[HISS] alpha-Al2O3 [R-3c], vacancy of Al, net spin 3 μB at charge 0 and 2 μB at charge -1 (remark: the spin is unsure; the carrier changes its orbital on the way; such barriers missed their lab check, and real ones can be far lower): Marcus hole-capture barrier, q = -1 = 0.04 eV
[HISS] monoclinic InGaZnO4 (indium gallium zinc oxide) [No. 10], Os-for-Ga substitution, cation-ordered cell, M = 2 μB at charge +3, M = 1 μB at charge +2 (remark: the carrier changes its orbital on the way; such barriers missed their lab check, and real ones can be far lower): Marcus activation energy for electron capture by the defect in charge state +3 = 0.63 eV, classical hole capture barrier at charge +2 from the configuration coordinate diagram = 0.04 eV, Marcus hole-capture barrier, q = +2 = 0.03 eV
[HISS] 4H-carborundum [No. 186], interstitial Ta atom, overall spin moment 0 μB when the defect charge is +3, 1 μB when it is +2 (remark: such barriers missed their lab check, and real ones can be far lower): Marcus activation energy for electron capture by the defect in charge state +3 = 1.68 eV, classical hole capture barrier at charge +2 from the configuration coordinate diagram = 0.67 eV, Marcus hole-capture barrier, q = +2 = 0.43 eV
[DD-r2SCAN] GaN (gallium mononitride), interstitial H atom paired with a Ga vacancy defect, overall spin moment 2 μB when the defect charge is 0, 1 μB when it is -1 (remark: the spin is unsure; other motions may carry the capture; the carrier moves to other atoms on the way, and a lower barrier may exist; such barriers missed their lab check, and real ones can be far lower): Marcus hole-capture barrier, q = -1 = 0.41 eV